Simulation summary

Formula & Symmetry & System & Functional & Result \\
\hline
Co3O4 & Fd-3m & double counting: following, kelvin: 600 & PBEsol+DMFT at 600 K, paramagnetic & maximum persistent local moment μ_loc (one Cartesian component, paramagnetic DMFT) 4.8 μB; largest equal-time local moment along one axis in DMFT 4.82 μB \\
Mg3Fe3O8 & C2/m & double counting: following, kelvin: 600 & PBEsol+DMFT at 600 K, paramagnetic & maximum persistent local moment μ_loc (one Cartesian component, paramagnetic DMFT) 4.7 μB; largest equal-time local moment along one axis in DMFT 4.70 μB \\
Ac4NiMn3O12 & R-3 & double counting: following, kelvin: 600 & PBEsol+DMFT at 600 K, paramagnetic & maximum persistent local moment μ_loc (one Cartesian component, paramagnetic DMFT) 4.6 μB; largest equal-time local moment along one axis in DMFT 4.66 μB \\
La2NiAlO6 & C2/m & u: 12.0, double counting: following, kelvin: 600 & PBEsol+DMFT at 600 K with U = 12 eV, paramagnetic & maximum persistent local moment μ_loc (one Cartesian component, paramagnetic DMFT) 1.0 μB; largest equal-time local moment along one axis in DMFT 1.38 μB \\
Li2MnCl4 & I4/mmm & - & PBEsol+DMFT at 600 K, paramagnetic & maximum persistent local moment μ_loc (one Cartesian component, paramagnetic DMFT) 4.9 μB; DMFT band gap in the paramagnetic phase 4.8 eV \\
CsCoCl4 & I41/a & double counting: fixed, kelvin: 600 & PBEsol+DMFT at 600 K with a fixed double counting, paramagnetic & maximum persistent local moment μ_loc (one Cartesian component, paramagnetic DMFT) 2.8 μB; largest equal-time local moment along one axis in DMFT 2.89 μB \\
KCrCl3 & C2/c & double counting: following, kelvin: 600 & PBEsol+DMFT at 600 K, paramagnetic & maximum persistent local moment μ_loc (one Cartesian component, paramagnetic DMFT) 3.9 μB; largest equal-time local moment along one axis in DMFT 3.99 μB \\
NiF3 & R-3 & double counting: following, kelvin: 600 & PBEsol+DMFT at 600 K, paramagnetic & maximum persistent local moment μ_loc (one Cartesian component, paramagnetic DMFT) 3.7 μB \\
MnGeF8 & Imm2 & double counting: following, kelvin: 600 & PBEsol+DMFT at 600 K, paramagnetic & maximum persistent local moment μ_loc (one Cartesian component, paramagnetic DMFT) 3.0 μB; largest equal-time local moment along one axis in DMFT 3.11 μB \\
CaCu2O3 & Pmmn & double counting: following, kelvin: 600 & PBEsol+DMFT at 600 K, paramagnetic & maximum persistent local moment μ_loc (one Cartesian component, paramagnetic DMFT) 0.8 μB; largest equal-time local moment along one axis in DMFT 0.93 μB \\
Ca3Cu2O4Cl2 & I4/mmm & double counting: following, kelvin: 600 & PBEsol+DMFT at 600 K, paramagnetic & maximum persistent local moment μ_loc (one Cartesian component, paramagnetic DMFT) 0.8 μB; largest equal-time local moment along one axis in DMFT 0.91 μB \\